{"compound": "a-InGaZnO4 at a low density of 5.53 g/cm³", "system": "O atom (bonded to 2 In and 1 Zn; 2.71 Å from the defect) at an O vacancy holding one H (charge -1; as H on metal; the missing O was bonded to 1 In and 2 Ga; nearest metals Ga at 1.6 Å, In at 2.1 Å, Ga at 2.5 Å, Zn at 3.4 Å and In at 3.5 Å)", "method": "LAK on r²SCAN geometries", "remark": "such values missed their lab check; a learned potential made the glass; metals trap two of the electrons, and in HSE06 such forms are almost never as stable as charge +1; includes a lasting rearrangement of the glass", "nuclear quadrupole coupling constant C_Q of ¹⁷O [MHz]": -3.60}